{"compound": "clean AlN(10-10) surface", "system": "surface Al atom (bonded to 3 N, and to O of the adsorbate; 0.1 Å below the adsorbate-free surface's top heavy atom) beside intact adsorbed iPrOH, coverage 1.08 per nm²", "method": "r2SCAN+rVV10", "remark": "at best metastable, as a reacted form is lower", "shortest bond length Al-N [Å]": 1.80, "longest bond length Al-N [Å]": 1.87, "bond length Al-O (to the adsorbate) [Å]": 1.89}